A neutral Ga-on-Ru antisite in Mg2RuGa3 (space group R-3m) (24-atom cell) was studied in SCAN+rVV10, where its electronic density of states near the Fermi level (within about 0.4 eV) equals 0.321 states/eV per atom.
Within DFT (r2SCAN), VNb<sub>2</sub>Ta<sub>2</sub>N<sub>5</sub> (space group P-6m2, no. 187) is found to have an electronic density of states near the Fermi level (within about 0.4 eV) of 0.109 states/eV per atom.
Within DFT-PBEsol, Zn substituting for As (9-fold site) in CaPd6As4 (space group P-6m2) (1 in 12) is found to have an electronic density of states near the Fermi level (within about 0.4 eV) of 0.483 states/eV per atom.
Within DFT-PBEsol, a Hf atom occupying a La lattice site in Ru<sub>2</sub>LaSrGe<sub>2</sub> (space group P4mm, no. 99) (substitution level 1/4) is found to have an electronic density of states near the Fermi level (within about 0.4 eV) of 0.663 states/eV per atom.
A Rh atom occupying a Ni lattice site in Cu<sub>2</sub>NiPt (space group I4/mmm, no. 139) (substitution level 1/8) was studied in DFT (r2SCAN), where its electronic density of states near the Fermi level (within about 0.4 eV) equals 1.112 states/eV per atom, its spin polarization near the Fermi level equals -31.67 %, its net μ<sub>spin</sub> per cell equals 4.115 μ_B and its largest local spin magnetic moment μ<sub>spin</sub> equals 0.508 μ_B.
Within DFT (r2SCAN), Al<sub>5</sub>Ag (space group P3m1, no. 156) is found to have an electronic density of states near the Fermi level (within about 0.4 eV) of 0.343 states/eV per atom.
A Si atom occupying a Ge lattice site (site 2 of 4) in Mn<sub>2</sub>Y<sub>3</sub>Ge<sub>7</sub> (space group Cmmm, no. 65) (x_Si = 14.3%) was studied in DFT-PBEsol, where its electronic density of states near the Fermi level (within about 0.4 eV) equals 0.582 states/eV per atom.
A neutral In-on-Sb antisite (site 1 of 3) in In<sub>4</sub>AsSb<sub>3</sub> (space group P3m1, no. 156) (calculated in a cell of 32 atoms) was studied in r²SCAN+SOC, where its electronic density of states near the Fermi level (within about 0.4 eV) equals 0.150 states/eV per atom.